crystal	system	functional	remark	result
a-HfO2 slab with 6.7 surface OH per nm²	reaction [C5H7O2]* + HfCpCl3 → Cl* + [C5H7O2]Hf(C5H5)Cl2* (HfCpCl3 = trichloro(cyclopentadienyl)hafnium) at a full inhibitor layer of acetylacetone (enol) (bound by Hacac + OH* → C5H7O2* + H2O; 3.3 per nm²), 1.19 nm² cell	ωB97M-V//r²SCAN+rVV10	not checked against measurements; from a constrained structure, not a true saddle; one patch of a glass that a learned potential made; the true top may be higher	transition-state energy relative to the separated reactants 0.61 eV
amorphous SiO2 with 4.1 OH per nm²	reaction O-[C3H9Si]* + GaMe3 → O-GaMe2* + [C3H9Si]Me (GaMe3 = trimethylgallium) at a full inhibitor layer of (dimethylamino)trimethylsilane (bound by SiMe3(NMe2) + H* → SiC3H9* + C2H7N; 2.8 per nm²), less one molecule per cell,, 1.45 nm² cell	ωB97M-V//r²SCAN+rVV10	not checked against measurements; one patch of a glass that a learned potential made; the slab has a lower form	transition-state energy relative to the separated reactants 1.52 eV; reaction barrier from the adsorbed state 2.19 eV
bare Cu(111)	reaction Ru(EtCp)(dmpd) → Ru(dmpd)* + EtCp* (Ru(EtCp)(dmpd) = (2,4-dimethylpentadienyl)(ethylcyclopentadienyl)ruthenium) at a full inhibitor layer of 3-hexyne (bound by hexyne → C6H9* + ½ H2; 2.7 per nm²), 1.48 nm² cell	optB88-vdW//r²SCAN+rVV10	not checked against measurements; a surface atom is drawn up, over an unknown barrier; from a constrained structure, not a true saddle	transition-state energy relative to the separated reactants 2.34 eV; reaction barrier from the adsorbed state 3.16 eV; TS energy on the inhibited surface relative to that on the uninhibited surface, each at its best site 2.00 eV
bare W(110)	reaction MoOCl4 → MoOCl3* + Cl* at a full inhibitor layer of butanethiol (bound by BuSH → C4H9S* + ½ H2; 6.1 per nm²), less one molecule per cell,, 1.48 nm² cell	optB88-vdW//r²SCAN+rVV10	not checked against measurements; from a constrained structure, not a true saddle; other bonds change too; the inhibitors move aside, over an unknown barrier; the reference layer relaxed to a lower form	transition-state energy relative to the separated reactants -3.36 eV; reaction barrier from the adsorbed state 0.24 eV
bare molybdenum(110)	reaction InCp → C5H4In* + H* (by C-H scission; InCp = (cyclopentadienyl)indium) at a full inhibitor layer of butanethiol (bound by BuSH → C4H9S* + ½ H2; 5.9 per nm²), 1.54 nm² cell	optB88-vdW//r²SCAN+rVV10	not checked against measurements; the inhibitors move aside, over an unknown barrier; the top may be a constrained point on the way into the layer	transition-state energy relative to the separated reactants 2.87 eV; TS energy on the inhibited surface relative to that on the uninhibited surface, each at its best site 4.69 eV
bare Ru(0001)	reaction HfCp(NMe2)3 → C11H22HfN3* + H* (by C-H scission; HfCp(NMe2)3 = (cyclopentadienyl)tris(dimethylamido)hafnium) at a full inhibitor layer of butyl(dimethylamino)dimethylsilane (bound by SiMe2(nBu)(NMe2) → SiC8H20N* + ½ H2; 1.9 per nm²), less one molecule per cell,, 1.57 nm² cell	optB88-vdW//r²SCAN+rVV10	not checked against measurements; an unconfirmed saddle; the inhibitors move aside, over an unknown barrier	transition-state energy relative to the separated reactants -1.28 eV; reaction barrier from the adsorbed state 0.46 eV; TS energy on the inhibited surface relative to that on the uninhibited surface, each at its best site 0.89 eV
clean (100) surface of TiN	reaction Ru(tmm)(CO)3 → Ru(tmm)(CO)2* + CO* (Ru(tmm)(CO)3 = tricarbonyl(trimethylenemethane)ruthenium) at a full inhibitor layer of isopropanol (bound by iPrOH → C3H7O* + ½ H2; 5.0 per nm²), 1.78 nm² cell	optB88-vdW//r²SCAN+rVV10	not checked against measurements	transition-state energy relative to the separated reactants 1.71 eV; reaction barrier from the adsorbed state 2.27 eV; TS energy on the inhibited surface relative to that on the uninhibited surface, each at its best site 2.28 eV; final-state energy with products adsorbed, relative to reactants at infinite separation 0.57 eV